Simulation summary

## SnPtSe4 in C2/m
rev-vdW-DF2 results
average interlayer spacing: 5.525 Å

## HfSi, film with its surfaces parallel to the (100) planes, about 14 Å thick, with zirconium in place of the outermost hafnium
r²SCAN results
workfunction: 2.49 eV

## hexagonal GeSb4Te7, Mn_{Sb} (site 2 of 2), 1-in-12 replacement
rev-vdW-DF2 results
unit-cell edge length a: 4.272 Å
c-axis lattice parameter: 23.59 Å
⟨d⟩ from the doped site to its 6 NNs: 2.874 Å
ΔV_atom/V_atom: -1.757 %

## LaOI in P4/nmm, sheet, 2 layers
PBE+D3(BJ) results
hole eff. mass (directional harmonic avg.): 0.583 m_0